Calculated properties

Formula & Case & Theory & Remark & Areal density of Sc(film)–Ti(electrode) contacts [per nm²] & min. contact length (film Sc to electrode Ti) [angstrom] & Interatomic distance averaged over Sc(film)···Ti(electrode) contacts [angstrom] \\
\hline
a shorted capacitor of wurtzite Ga0.67Sc0.33N (0001) between Ti-ended TiC(111) electrodes & 8 cation planes thick, ordered alloy with zigzag chains of the rarer cation, rock-salt TiC strained to fit the film, single domain, at the interface that the polarization points toward & r2SCAN+rVV10 & not checked against measurements; the electrode is strained by up to 6.3%; an interface reacted; the film reconstructed here & 10.6 & 3.00 & 3.03 \\
a shorted capacitor of wurtzite Al0.67Sc0.33N (0001) between Pt(111) electrodes & 8 cation planes thick, ordered alloy with zigzag chains of the rarer cation, fcc Pt strained to fit the film, abrupt single-domain model, with Ti in place of the metal of the electrode's first plane at its top interface, polarized away from the top interface, at the interface that the polarization points away from & r2SCAN+rVV10 & not checked against measurements; an electrode reconstructed & 14.5 & 2.68 & 3.15 \\